Computed values

Calculations on the elementary step IrCl(CO)* → Ir(CO)* + Cl* at the Al/Ir-terminated (110) surface of IrAl with rev-vdW-DF2 (remark: this method missed its lab check) yield an activation barrier from the adsorbed reactant of 0.54 eV.

Calculations on the elementary step SiH3CH3* → SiH2CH3* + H* at the Ni/Si-terminated (111) surface of NiSi with r²SCAN+rVV10//rev-vdW-DF2 (remark: the same calculation in rev-vdW-DF2 missed its lab check) yield an activation barrier from the adsorbed reactant of 0.12 eV and an energy of the transition state relative to the gas-phase reactant of -0.30 eV.

With rev-vdW-DF2, we obtain for the reaction Ta(CO)* → Ta* + CO* on Al-terminated Al3Ta(110) (remark: this method missed its lab check) an activation barrier from the adsorbed reactant of 1.64 eV.

Calculations on cleavage of a bond to I in SiIOCH(CH2N(CH3)2)(CH3)* forming SiOCH(CH2N(CH3)2)(CH3)* and I* on δ-Ni2Si(100) with Ni termination (lattice constants b < a < c) with r²SCAN+rVV10//rev-vdW-DF2 (remark: the same calculation in rev-vdW-DF2 missed its lab check; the saddle is mainly another motion than the bond's breaking) yield an activation barrier from the adsorbed reactant of 0.16 eV.

Calculations on the elementary step CO_ads → C_ads + O_ads at the Al-terminated RuAl(100) surface with r²SCAN+rVV10//rev-vdW-DF2 (remark: the same calculation in rev-vdW-DF2 missed its lab check) yield an activation barrier from the adsorbed reactant of 0.87 eV and an energy of the transition state relative to the gas-phase reactant of 0.01 eV.

With optB88-vdW//rev-vdW-DF2, we obtain for the reaction cyclo[CH(SiH)CHCHCHCH]* → (Cp)* + SiH* on Si-terminated ZrSi2(021) (axes c < a < b) (remark: the same calculation in rev-vdW-DF2 missed its lab check) an activation barrier from the adsorbed reactant of 0.30 eV.

Calculations on the dissociation of adsorbed hfac into CF3C(O)CC(CF3)O* and H* on Cu(111) (hfac: hexafluoroacetylacetonate) with optB88-vdW//rev-vdW-DF2 (remark: the same calculation in rev-vdW-DF2 missed its lab check) yield an activation barrier from the adsorbed reactant of 1.26 eV.

With optB88-vdW//rev-vdW-DF2, we obtain for the reaction MoH2Cp2* → MoHCp2* + H* on Mo(110) precovered with 11.4 O per nm² (1.75 nm² cell) (remark: the same calculation in rev-vdW-DF2 missed its lab check on clean surfaces' barriers; the layer has a lower arrangement that the search missed; the barrier may be far too high, as the path may not begin at the reactant's lowest pose; the layer rearranges into a higher form than its reference, and a lower one may exist; a lower path, on which other bonds change too, may exist) an activation barrier from the adsorbed reactant of 1.68 eV and an energy of the transition state relative to the gas-phase reactant of -0.15 eV.

Calculations on the reaction Co(iPr-amd)2* → Co(CH3CH(CH2)NC(CH3)NCH(CH3)CH3)(iPr-amd)* + H* on Co/Si-terminated CoSi(100) (iPr-amd: N,N'-diisopropylacetamidinate) with rev-vdW-DF2 (remark: this method missed its lab check; close to its periodic image, so may depend on the cell's size; the barrier may be too low, as DFT didn't follow the whole path) yield an activation barrier from the adsorbed reactant of 0.52 eV.

With rev-vdW-DF2, we obtain for the dissociation of adsorbed CH3N(CH)CH2 into adsorbed CH3N(CH)CH and H on Ni(111) (remark: this method missed its lab check) an activation barrier from the adsorbed reactant of 0.50 eV.

With optB88-vdW//rev-vdW-DF2, we obtain for the reaction HN(CH3)2* → N(CH3)2* + H* on Al-terminated Al3Ti(110) (remark: the same calculation in rev-vdW-DF2 missed its lab check) an activation barrier from the adsorbed reactant of 1.16 eV and an energy of the transition state relative to the gas-phase reactant of -0.01 eV.

Calculations on the reaction CH3CH(CH3)CH3* → CH3C(CH3)CH3* + H* on Si-terminated tetragonal WSi2(112) with RPBE//rev-vdW-DF2 (remark: the reactant is unbound in this method, so this means little) yield an activation barrier from the adsorbed reactant of 1.64 eV.

With optB88-vdW//rev-vdW-DF2, we obtain for the reaction Ru(CH2CHCHCH2)(PhEt)* → Ru(PhEt)* + CH2CHCHCH2* on Ru(0001) (PhEt: ethylbenzene) (remark: the same calculation in rev-vdW-DF2 missed its lab check; DFT didn't follow the whole path) an activation barrier from the adsorbed reactant of 0.60 eV and an energy of the transition state relative to the gas-phase reactant of -2.66 eV.

Calculations on the dissociation of adsorbed HCOOH into adsorbed CHOH and O on Rh(211) with RPBE//rev-vdW-DF2 yield an activation barrier from the adsorbed reactant of 1.15 eV and an energy of the transition state relative to the gas-phase reactant of 0.77 eV.

Calculations on the elementary step MoOCl2* + * → MoOCl* + Cl* on Mo5Si3(110) with Si termination with rev-vdW-DF2 (remark: this method missed its lab check; the barrier may be too low, as DFT didn't follow the whole path; the saddle is mainly another motion than the bond's breaking) yield an activation barrier from the adsorbed reactant of 0.85 eV.

With rev-vdW-DF2, we obtain for the reaction HCN* → CN* + H* on Al-terminated θ-CuAl2(001) (remark: this method missed its lab check; the surface itself rearranges) an activation barrier from the adsorbed reactant of 0.99 eV and an energy of the transition state relative to the gas-phase reactant of -0.72 eV.

Calculations on SiFN(CH3)2* → N(CH3)2* + SiF* on Si-terminated Mo3Si(110) with optB88-vdW//rev-vdW-DF2 (remark: the same calculation in rev-vdW-DF2 missed its lab check) yield an activation barrier from the adsorbed reactant of 0.87 eV.

With optB88-vdW//rev-vdW-DF2, we obtain for the dissociation of adsorbed WO2Br2 into adsorbed WO2Br and Br on W(110) (remark: the same calculation in rev-vdW-DF2 missed its lab check; a bond is so stretched that an adsorbate may be little more than its pieces) an activation barrier from the adsorbed reactant of 0.30 eV.

With RPBE//rev-vdW-DF2, we obtain for the elementary step SiICH2CHCH2* + * → SiCH2CHCH2* + I* on NiSi2(111) with Si termination an activation barrier from the adsorbed reactant of 0.21 eV.

Calculations on scission of chemisorbed Co(CH2CHCH2) into adsorbed Co and adsorbed CH2CHCH2 on Al/Co-terminated CoAl(110) with optB88-vdW//rev-vdW-DF2 (remark: the same calculation in rev-vdW-DF2 missed its lab check; the program warned about an electronic state; the saddle has no imaginary mode on a rigid slab) yield an activation barrier from the adsorbed reactant of 0.74 eV.

Calculations on the elementary step RhF5* → RhF4* + F* at the Al/Rh-terminated (110) surface of RhAl with optB88-vdW//rev-vdW-DF2 (remark: the same calculation in rev-vdW-DF2 missed its lab check) yield an activation barrier from the adsorbed reactant of 0.02 eV.

With r²SCAN+rVV10//rev-vdW-DF2, we obtain for the reaction CH3N* → CH3* + N* on Si-terminated TaSi2(10-12) (remark: the same calculation in rev-vdW-DF2 missed its lab check; the surface itself rearranges) an activation barrier from the adsorbed reactant of 1.94 eV.

With RPBE//rev-vdW-DF2, we obtain for the dissociation of adsorbed CH2F2 into adsorbed CHF2 and H on Ir(211) (remark: the reactant is unbound in this method, so this means little) an activation barrier from the adsorbed reactant of 0.46 eV.

With rev-vdW-DF2, we obtain for the reaction HCN* → CH* + N* on N/Ti-terminated TiN(100) (remark: this method missed its lab check) an activation barrier from the adsorbed reactant of 2.54 eV and an energy of the transition state relative to the gas-phase reactant of 1.89 eV.

Calculations on the decomposition of adsorbed AlCp(N(CH3)2)2 to adsorbed AlCp(N(CH3)2) and adsorbed N(CH3)2 on the Al/Sc-terminated (111) surface of Al3Sc with rev-vdW-DF2 (remark: this method missed its lab check) yield an activation barrier from the adsorbed reactant of 0.59 eV and an energy of the transition state relative to the gas-phase reactant of -1.57 eV.

With RPBE//rev-vdW-DF2, we obtain for the reaction CO2* → CO* + O* on Mo/Si-terminated tetragonal MoSi2(110) an activation barrier from the adsorbed reactant of 0.27 eV and an energy of the transition state relative to the gas-phase reactant of 0.26 eV.

Calculations on the elementary step CH3CH(CH3)NH2* + * → CH3CH(CH3)NH* + H* on CoSi2(111) with Si termination with r²SCAN+rVV10//rev-vdW-DF2 (remark: the same calculation in rev-vdW-DF2 missed its lab check) yield an activation barrier from the adsorbed reactant of 0.98 eV and an energy of the transition state relative to the gas-phase reactant of -0.48 eV.

Calculations on the reaction Hf(N(CH3)2)* → Hf(CH3NCH2)* + H* on Hf/N-terminated HfN(100) with optB88-vdW//rev-vdW-DF2 (remark: the same calculation in rev-vdW-DF2 missed its lab check; the program warned about an electronic state; the barrier may be too low, as DFT didn't follow the whole path) yield an activation barrier from the adsorbed reactant of 0.58 eV.

Calculations on the breakup of surface-bound CH3F into surface-bound CH3 and F fragments on (021)-oriented, Si-terminated C49 TiSi2 (crystal axes chosen so that a < c < b) with rev-vdW-DF2 (remark: this method missed its lab check) yield an activation barrier from the adsorbed reactant of 0.84 eV and an energy of the transition state relative to the gas-phase reactant of 0.64 eV.

With optB88-vdW//rev-vdW-DF2, we obtain for the surface reaction NH3* → NH2* + H* on the Al-terminated γ-TiAl(110) surface (remark: the same calculation in rev-vdW-DF2 missed its lab check) an activation barrier from the adsorbed reactant of 0.91 eV and an energy of the transition state relative to the gas-phase reactant of 0.03 eV.

Calculations on SiH2CH3* decomposition to CH3* + SiH2* on an Si-terminated PtSi(011) slab with axes labelled so that b < a < c with optB88-vdW//rev-vdW-DF2 (remark: the same calculation in rev-vdW-DF2 missed its lab check) yield an activation barrier from the adsorbed reactant of 1.28 eV.

With optB88-vdW//rev-vdW-DF2, we obtain for cyclo[CH2CH2CH2CH2CH]* → cyclo[CH2CH2CH2CHCH]* + H* on CsCl-type RuSi(110) with mixed Ru/Si termination (remark: the same calculation in rev-vdW-DF2 missed its lab check) an activation barrier from the adsorbed reactant of 0.80 eV.